First-principles data

| Compound | Symmetry | Theory | Result |
|---|---|---|---|
| LiTlMgTe2 | I-4m2, tetragonal | HSE06 hybrid DFT | calculated energy band gap 2.25 eV |
| CoRuBr6 | C2, monoclinic | r²SCAN+U | cell volume per atom 28.8 Å3/atom |
| IrVO4 | I41md, tetragonal | r²SCAN+rVV10 | cell volume per atom 10.2 Å3/atom |
| PtSBr | C2/m, monoclinic | HSE06 hybrid DFT | calculated energy band gap 2.11 eV |